Computed values

Compound & Symmetry & System & Theory & Remark & Result \\
\hline
(10-10) face of ruthenium with one cobalt atom incorporated substitutionally in its first atomic layer & - & - & r²SCAN+rVV10 on rescaled rev-vdW-DF2 geometries & the same calculation in rev-vdW-DF2 missed its lab check on pure metals; its moment differs between functionals, so its structure may too; reference state: its moment differs between functionals, so its structure may too; reference state: a lower magnetic state may have been missed & E$_{seg}$ (vs. equivalent site 4.6 Å deep, negative when this site is preferred) -0.76 eV \\
Ag & Fm-3m & interstitial He at the intrinsic stacking fault on (111) & RPBE on rescaled r²SCAN geometries (VASP) & not checked against measurements & E$_{seg}$ at the most favorable fault site, negative for attraction to the fault -0.035 eV \\
Ti & P6$_{3}$/mmc, #194 & Pt_Ti at the unstable stacking fault along the 1/3[-12-10] slip path on (10-10) & r²SCAN & not checked against measurements; this method probably overstates the magnetism & segregation energy at the site closest to the fault plane (negative = bound) -0.222 eV; E$_{seg}$ at the most stable site near the fault, negative for binding -0.432 eV \\